Nb3TiC2P2 (P3m1, no. 156) by MACE-MPA-0 (machine-learned potential) (remark: without LO-TO splitting) => highest Γ-point phonon frequency 537 cm⁻¹
Pt4GeS4Se (R3m) by GGA-PBEsol => near-Fermi-level density of states (DOS, window half-width ≈ 0.2 eV) 0.495 states/eV per atom
C8H4N2 (P21/c, no. 14) by r2SCAN+D3(BJ) => harmonic mean of the directional hole effective masses 1.929 m0
3R-InSe, (10-10) biaxial strain, ε = -1.2% by HSE06+D3 => computed band gap 1.2 eV; vs experiment: unstrained InSe (γ, R3m): band gap = 1.25 eV (single crystal, 298 K, PL peak energy, exfoliated multilayer flake about 20 nm thick, photoluminescence)